DFT results

amorphous InGaZnO4, Ga atom (bonded to 4 O; 2.57 Å from the defect) at interstitial H (charge +1; as a hydroxyl; nearest metals In at 2.5 Å, Ga at 2.6 Å, Ga at 2.7 Å, Zn at 2.7 Å and In at 3.0 Å) by r2SCAN (remark: not checked against measurements; a learned potential made the glass; without the cell's charged background, about 0.2 eV higher per unit of positive charge; with the core hole its sign may differ) -> initial-state Ga 1s binding-energy shift (relative to its element's mean in the defect-free film) -0.18 eV, initial-state Ga 1s binding-energy shift (relative to the same atom without the defect) 0.13 eV
amorphous oxide with a metal composition of In:Ga:Zn = 1:3:2, Ga atom (bonded to 4 O; 4.00 Å from the defect) at an O vacancy holding two H (charge 0; as two H on metals; the missing O was bonded to 2 Ga and 1 Zn; nearest metals Ga at 1.9 Å, Ga at 2.0 Å, Zn at 2.2 Å, Ga at 3.1 Å and Ga at 3.2 Å) by r2SCAN (remark: not checked against measurements; a learned potential made the glass; with the core hole its sign may differ) -> initial-state Ga 1s binding-energy shift (relative to its element's mean in the defect-free film) 0.08 eV, initial-state Ga 1s binding-energy shift (relative to the same atom without the defect) -0.06 eV
amorphous ternary oxide containing gallium and zinc in a mole ratio of 2 to 1, Ga atom (bonded to 4 O; to 5 O without the defect; 3.13 Å from the defect) at an O vacancy (charge +2; the missing O was bonded to 2 Ga and 1 Zn; nearest metals Zn at 2.6 Å, Ga at 2.9 Å, Ga at 3.0 Å, Ga at 3.1 Å and Ga at 3.2 Å) by r2SCAN (remark: not checked against measurements; a learned potential made the glass; without the cell's charged background, about 0.2 eV higher per unit of positive charge; with the core hole its sign may differ) -> initial-state Ga 1s binding-energy shift (relative to its element's mean in the defect-free film) -0.03 eV, initial-state Ga 1s binding-energy shift (relative to the same atom without the defect) 0.43 eV
amorphous In-Ga oxide (In:Ga = 1:5), Ga atom (bonded to 5 O; 3.82 Å from the defect) at interstitial H (charge -1; as H on metal; nearest metals Ga at 1.6 Å, Ga at 2.6 Å, Ga at 3.1 Å, Ga at 3.2 Å and Ga at 3.3 Å) by r2SCAN (remark: not checked against measurements; a learned potential made the glass; usually not the lowest form at this charge; without the cell's charged background, about 0.2 eV higher per unit of positive charge; with the core hole its sign may differ) -> initial-state Ga 1s binding-energy shift (relative to its element's mean in the defect-free film) -0.05 eV, initial-state Ga 1s binding-energy shift (relative to the same atom without the defect) -0.10 eV
amorphous In-Ga-Zn oxide (In:Ga:Zn = 2:1:1), Ga atom (bonded to 5 O; 3.77 Å from the defect) at an O vacancy holding one H (charge +1; as H on metal; the missing O was bonded to 3 In and 1 Zn; nearest metals In at 1.9 Å, In at 2.2 Å, In at 2.3 Å, Ga at 3.5 Å and Zn at 3.5 Å) by r2SCAN (remark: not checked against measurements; a learned potential made the glass; includes a lasting rearrangement of the glass; without the cell's charged background, about 0.2 eV higher per unit of positive charge; with the core hole its sign may differ) -> initial-state Ga 1s binding-energy shift (relative to its element's mean in the defect-free film) 0.29 eV, initial-state Ga 1s binding-energy shift (relative to the same atom without the defect) 0.07 eV
amorphous Ga2O3 (a-Ga2O3), Ga atom (bonded to 5 O; 3.48 Å from the defect) at an O vacancy holding one H (charge -1; as H on metal; the missing O was bonded to 3 Ga; nearest metals Ga at 1.1 Å, Ga at 1.6 Å, Ga at 2.5 Å, Ga at 3.1 Å and Ga at 3.4 Å) by r2SCAN (remark: not checked against measurements; a learned potential made the glass; metals trap two of the electrons, and in HSE06 such forms are almost never as stable as charge +1; without the cell's charged background, about 0.2 eV higher per unit of positive charge; with the core hole its sign may differ) -> initial-state Ga 1s binding-energy shift (relative to its element's mean in the defect-free film) -0.17 eV, initial-state Ga 1s binding-energy shift (relative to the same atom without the defect) 0.07 eV
amorphous ternary oxide containing indium and gallium in a mole ratio of 1 to 1, Ga atom (bonded to 4 O; 3.16 Å from the defect) at an O vacancy (charge +2; the missing O was bonded to 2 In and 1 Ga; nearest metals In at 2.1 Å, In at 2.7 Å, Ga at 3.0 Å, Ga at 3.1 Å and Ga at 3.2 Å) by r2SCAN (remark: not checked against measurements; a learned potential made the glass; includes a lasting rearrangement of the glass; without the cell's charged background, about 0.2 eV higher per unit of positive charge; with the core hole its sign may differ) -> initial-state Ga 1s binding-energy shift (relative to its element's mean in the defect-free film) -0.01 eV, initial-state Ga 1s binding-energy shift (relative to the same atom without the defect) -0.01 eV
amorphous ternary oxide containing indium and gallium in a mole ratio of 1 to 2, Ga atom (bonded to 5 O; 2.84 Å from the defect) at interstitial H (charge -1; as H on metal; nearest metals In at 1.8 Å, In at 2.0 Å, Ga at 2.8 Å, In at 3.0 Å and In at 3.6 Å) by r2SCAN (remark: not checked against measurements; a learned potential made the glass; usually not the lowest form at this charge; includes a lasting rearrangement of the glass; without the cell's charged background, about 0.2 eV higher per unit of positive charge; with the core hole its sign may differ) -> initial-state Ga 1s binding-energy shift (relative to its element's mean in the defect-free film) -0.54 eV, initial-state Ga 1s binding-energy shift (relative to the same atom without the defect) -0.14 eV
amorphous ternary oxide containing gallium and zinc in a mole ratio of 5 to 1, Ga atom (with a share of the trapped electrons; neighbours O at 1.83, 1.93 and 1.94 Å; nearest metal Ga at 2.58 Å; 1.51 Å from the defect) at an O vacancy (charge 0; the missing O was bonded to 3 Ga; nearest metals Ga at 1.4 Å, Ga at 1.5 Å, Ga at 2.1 Å, Ga at 3.2 Å and Ga at 3.3 Å) by r2SCAN (remark: not checked against measurements; a learned potential made the glass; with the core hole its sign may differ) -> initial-state Ga 1s binding-energy shift (relative to its element's mean in the defect-free film) 0.01 eV, initial-state Ga 1s binding-energy shift (relative to the same atom without the defect) 0.11 eV
amorphous oxide with a metal composition of In:Ga:Zn = 1:1:2, Ga atom (bonded to 4 O; 3.30 Å from the defect) at interstitial H (charge -1; as a hydroxyl; nearest metals Zn at 2.5 Å, In at 2.6 Å, Zn at 2.6 Å, Zn at 2.9 Å and Zn at 3.0 Å) by r2SCAN (remark: not checked against measurements; a learned potential made the glass; it may ionize in a larger cell; metals trap two of the electrons, and in HSE06 such forms are almost never as stable as charge +1; includes a lasting rearrangement of the glass; without the cell's charged background, about 0.2 eV higher per unit of positive charge; with the core hole its sign may differ) -> initial-state Ga 1s binding-energy shift (relative to its element's mean in the defect-free film) -0.21 eV, initial-state Ga 1s binding-energy shift (relative to the same atom without the defect) 0.05 eV
amorphous oxide with a metal composition of In:Ga:Zn = 3:1:1, Ga atom (bonded to 4 O; 3.78 Å from the defect) at interstitial H (charge -1; as H on metal; nearest metals In at 1.8 Å, Zn at 1.9 Å, Ga at 2.7 Å, In at 2.9 Å and In at 3.3 Å) by r2SCAN (remark: not checked against measurements; a learned potential made the glass; usually not the lowest form at this charge; without the cell's charged background, about 0.2 eV higher per unit of positive charge; with the core hole its sign may differ) -> initial-state Ga 1s binding-energy shift (relative to its element's mean in the defect-free film) -0.14 eV, initial-state Ga 1s binding-energy shift (relative to the same atom without the defect) -0.07 eV
amorphous In-Ga oxide (In:Ga = 2:1), Ga atom (bonded to 5 O; 3.74 Å from the defect) at an O vacancy holding two H (charge +2; as one H on metal and a hydroxyl; the missing O was bonded to 3 In and 1 Ga; nearest metals In at 2.1 Å, Ga at 2.1 Å, In at 2.4 Å, In at 2.6 Å and In at 3.3 Å) by r2SCAN (remark: not checked against measurements; a learned potential made the glass; without the cell's charged background, about 0.2 eV higher per unit of positive charge; with the core hole its sign may differ) -> initial-state Ga 1s binding-energy shift (relative to its element's mean in the defect-free film) -0.01 eV, initial-state Ga 1s binding-energy shift (relative to the same atom without the defect) 0.19 eV
amorphous oxide with a metal composition of In:Ga:Zn = 2:2:1, Ga atom (bonded to 4 O; 2.65 Å from the defect) at interstitial H (charge -1; as a hydroxyl; nearest metals Zn at 2.2 Å, In at 2.5 Å, In at 2.6 Å, Ga at 2.7 Å and Zn at 2.7 Å) by r2SCAN (remark: not checked against measurements; a learned potential made the glass; metals trap two of the electrons, and in HSE06 such forms are almost never as stable as charge +1; includes a lasting rearrangement of the glass; without the cell's charged background, about 0.2 eV higher per unit of positive charge; with the core hole its sign may differ) -> initial-state Ga 1s binding-energy shift (relative to its element's mean in the defect-free film) 0.07 eV, initial-state Ga 1s binding-energy shift (relative to the same atom without the defect) 0.22 eV
amorphous oxide with a metal composition of In:Ga:Zn = 4:2:3, Ga atom (bonded to 4 O; 3.98 Å from the defect) at interstitial H (charge +1; as a hydroxyl; nearest metals Zn at 2.5 Å, Zn at 2.5 Å, In at 2.5 Å, Ga at 2.8 Å and Ga at 2.8 Å) by r2SCAN (remark: not checked against measurements; a learned potential made the glass; without the cell's charged background, about 0.2 eV higher per unit of positive charge; with the core hole its sign may differ) -> initial-state Ga 1s binding-energy shift (relative to its element's mean in the defect-free film) 0.07 eV, initial-state Ga 1s binding-energy shift (relative to the same atom without the defect) -0.08 eV